{"formula": "TiSiC2", "sg": "R3m", "case": "neutral C vacancy (next to 1 Si and 3 Ti), 28-atom cell, from the pure elements", "xc": "MACE-MPA-0 (machine-learned potential)", "formation energy [eV]": 0.56}
{"formula": "ordered In0.25Ga0.75As0.5P0.5", "sg": "Pm, No. 6", "case": "neutral Ga_In (next to 4 As), 32-atom cell, chemical potentials of the pure elements", "xc": "PET-MAD-S 1.6 (machine-learned potential)", "formation energy [eV]": -0.28}